DFT results

When triclinic Cu2AlGaSTe3 in P1, no. 1 is calculated with PET-MAD-S 1.6 (machine-learned potential), the shear modulus (Hill average) is 26.54 GPa, the Young's modulus (Hill average) is 69.05 GPa, the highest zone-centre vibration of the computed cell is 380.5 cm⁻¹, the energy of mixing from Cu2Al2STe3 and Cu2Ga2STe3 in the C2 structure is -0.216 meV/atom, the Poisson's ratio (Hill average) is 0.301 and the longitudinal speed of sound in a polycrystal is 4.183 km/s.
When tetragonal Ag2ZnTiS4 in I-4, no. 82 is calculated with SevenNet-0 (machine-learned potential), the shear modulus (Hill average) is 13.64 GPa, the Young's modulus (Hill average) is 37.53 GPa, the elastic constant C11 is 61.03 GPa, the elastic constant C12 is 44.74 GPa, the elastic constant C13 is 43.89 GPa and the elastic constant C33 is 64.86 GPa.
We ran PET-OMat-S (machine-learned potential) on hexagonal MnCo5 in P-62m, no. 189 and found that its shear modulus (Hill average) is 98.86 GPa, its Young's modulus (Hill average) is 220.2 GPa, its elastic constant C11 is 248.9 GPa, its elastic constant C12 is 49.05 GPa, its elastic constant C13 is 8.06 GPa and its elastic constant C33 is 231.0 GPa.
We ran PET-OMat-S (machine-learned potential) on tetragonal Cs4TlI4Cl in I4, no. 79 and found that its shear modulus (Hill average) is 3.88 GPa, its Young's modulus (Hill average) is 10.14 GPa, its elastic constant C11 is 18.87 GPa, its elastic constant C12 is 5.63 GPa, its elastic constant C13 is 2.88 GPa and its elastic constant C33 is 17.84 GPa.
We ran DFT-PBEsol on monoclinic Mg4TeS3 in Cm, no. 8 and found that its shear modulus (Hill average) is 15.05 GPa, its Young's modulus (Hill average) is 40.99 GPa, its highest zone-centre vibration of the computed cell is 341.3 cm⁻¹, its energy of mixing from MgTe and MgS in the P63mc structure is 43.35 meV/atom, its Poisson's ratio (Hill average) is 0.362 and its longitudinal speed of sound in a polycrystal is 5.101 km/s.
When tetragonal SrHfPd2Al in I-4m2, no. 119 is calculated with MACE-MPA-0 (machine-learned potential), the shear modulus (Hill average) is 25.60 GPa, the Young's modulus (Hill average) is 68.25 GPa, the elastic constant C11 is 92.76 GPa, the elastic constant C12 is 60.42 GPa, the elastic constant C13 is 53.18 GPa and the elastic constant C33 is 93.14 GPa.
We ran SevenNet-l3i5 (machine-learned potential) on tetragonal HfCuGeSi in P4/nmm, no. 129 and found that its shear modulus (Hill average) is 50.65 GPa, its Young's modulus (Hill average) is 134.0 GPa, its elastic constant C11 is 186.8 GPa, its elastic constant C12 is 97.35 GPa, its elastic constant C13 is 103.5 GPa and its elastic constant C33 is 157.2 GPa.
We ran MACE-MPA-0+D3(BJ) (machine-learned potential) on monoclinic Sr2Bi2O2S3 in C2/m, no. 12 and found that its shear modulus (Hill average) is 22.99 GPa, its Young's modulus (Hill average) is 59.46 GPa, its Poisson's ratio (Hill average) is 0.293, its longitudinal speed of sound in a polycrystal is 3.627 km/s, its transverse speed of sound in a polycrystal is 1.963 km/s and its elastic Debye temperature is 231.7 K.
We ran PET-OMat-S (machine-learned potential) on hexagonal Ta4GaGeC2 in P-6m2, no. 187 and found that its shear modulus (Hill average) is 105.0 GPa, its Young's modulus (Hill average) is 267.3 GPa, its elastic constant C11 is 309.2 GPa, its elastic constant C12 is 120.7 GPa, its elastic constant C13 is 148.5 GPa and its elastic constant C33 is 311.0 GPa.
We ran PET-OMAD-S (machine-learned potential) on rhombohedral ScInN2 in R-3m, no. 166 and found that its shear modulus (Hill average) is 102.8 GPa, its Young's modulus (Hill average) is 258.6 GPa, its elastic constant C11 is 353.4 GPa, its elastic constant C12 is 110.0 GPa, its elastic constant C13 is 87.66 GPa and its elastic constant C33 is 328.9 GPa.
When tetragonal Cs2SiClBr5 in I4mm, no. 107 is calculated with DFT-PBEsol, the shear modulus (Hill average) is 6.10 GPa, the Young's modulus (Hill average) is 15.41 GPa, the elastic constant C11 is 19.33 GPa, the elastic constant C12 is 4.72 GPa and the elastic constant C13 is 8.01 GPa.
We ran PET-MAD-S 1.6 (machine-learned potential) on trigonal CsHgBiF6 in P312, no. 149 and found that its shear modulus (Hill average) is 4.96 GPa, its Young's modulus (Hill average) is 13.84 GPa, its elastic constant C11 is 39.85 GPa, its elastic constant C12 is 33.68 GPa, its elastic constant C13 is 15.38 GPa and its elastic constant C33 is 19.35 GPa.